Calculated properties

Calculations on CeSbNSe2 [P4/nmm, No. 129] with r2SCAN+rVV10 yield a magnetic moment of 0.00 μB/atom.

Calculations on rock-salt titanium monocarbide with DFT (PBE) yield a magnetic moment of 0.00 μB/atom.

Calculations on Pr2Ni3As2P2 [P-4m2, No. 115] with r2SCAN meta-GGA (remark: 4f moments left out) yield a magnetic moment of 0.00 μB/atom.

With r2SCAN+rVV10, we obtain for LiMoN2 [R3m, No. 160] (remark: the magnetic order is undecided) a magnetic moment of 0.07 μB/atom.

With r2SCAN meta-GGA, we obtain for SmScPd [P-62m, No. 189] (remark: 4f moments left out) a magnetic moment of 0.15 μB/atom.

Calculations on TbSeS [P21/c, No. 14] with r2SCAN meta-GGA (remark: 4f moments left out) yield a magnetic moment of 0.00 μB/atom.

Calculations on LiBiO2 [C2/c, No. 15] with r2SCAN+D4 yield a magnetic moment of 0.00 μB/atom.

With r2SCAN+rVV10, we obtain for CuTcO4 [P-43m, No. 215] a magnetic moment of 0.00 μB/atom.

With r2SCAN+rVV10, we obtain for TaAs [I41md] a magnetic moment of 0.00 μB/atom.

With r2SCAN meta-GGA, we obtain for K4CdBeO4 [I222, No. 23] a magnetic moment of 0.00 μB/atom.

Calculations on Mo3B2S9 [P-62m] with r2SCAN+rVV10 yield a magnetic moment of 0.00 μB/atom.

Calculations on Ca3Sb2 [Pnma] with r2SCAN+rVV10 yield a magnetic moment of 0.00 μB/atom.

With r2SCAN meta-GGA, we obtain for Hf2Pb2B [P-3m1, No. 164] a magnetic moment of 0.00 μB/atom.

Calculations on PbHfF8 [C2/m] with r2SCAN+rVV10 yield a magnetic moment of 0.00 μB/atom.

Calculations on Sr4Ca2Se3Cl6 [P31m, No. 157] with r2SCAN+rVV10 yield a magnetic moment of 0.00 μB/atom.

With r2SCAN meta-GGA, we obtain for neodymium oxyselenide (Nd2O2Se) [P-3m1, No. 164] (remark: 4f moments left out) a magnetic moment of 0.00 μB/atom.

Calculations on strontium gallate (SrGa2O4) [P6322, No. 182] with r2SCAN meta-GGA yield a magnetic moment of 0.00 μB/atom.

Calculations on Ba3Cd2Zn4O9 [C2/m, No. 12] with r2SCAN meta-GGA yield a magnetic moment of 0.00 μB/atom.

With r2SCAN meta-GGA, we obtain for ZrCuAu [I4mm] (remark: the magnetic order is undecided) a magnetic moment of 0.12 μB/atom.

With r2SCAN meta-GGA, we obtain for ReAl6 [Cmcm, No. 63] a magnetic moment of 0.00 μB/atom.

With r2SCAN meta-GGA, we obtain for LaBi2SbO6 [P21, No. 4] a magnetic moment of 0.00 μB/atom.

Calculations on ZnSnAs2P12 [Pnma] with DFT (PBEsol) yield a magnetic moment of 0.00 μB/atom.

With r2SCAN+rVV10, we obtain for HfW2Au [P4/nmm] a magnetic moment of 0.00 μB/atom.

With r2SCAN meta-GGA, we obtain for Pd2ZrSn [Fm-3m, No. 225] a magnetic moment of 0.00 μB/atom.